Simulation summary

According to DFT-r2SCAN, the (001) surface of SrYGe (space group I4/mmm) has a work function Φ of 2.20 eV.

At the DFT-r2SCAN level, the (101) surface plane of orthorhombic ZrPdSb (space group #62) shows a work function Φ of 3.78 eV.

At the r2SCAN+rVV10 level, the (100) surface plane of tetragonal Zr2N (space group #141) shows a work function Φ of 3.20 eV.

At the DFT-PBEsol level, the (331) surface plane of cubic VW (space group #227) shows a work function Φ of 4.50 eV.

According to DFT-r2SCAN, the (001) surface of γ-TiCu (space group P4/nmm) has a work function Φ of 4.50 eV.

According to DFT-r2SCAN, the (110) surface of HfZr2P (space group P42/n) has a work function Φ of 3.18 eV.

At the DFT-r2SCAN level, the (010) surface plane of orthorhombic LaNi (space group #63) (no spin) shows a work function Φ of 2.32 eV.

According to DFT-r2SCAN, the (012) surface of Cu2NiAl (space group Pmma) (no spin) has a work function Φ of 4.61 eV.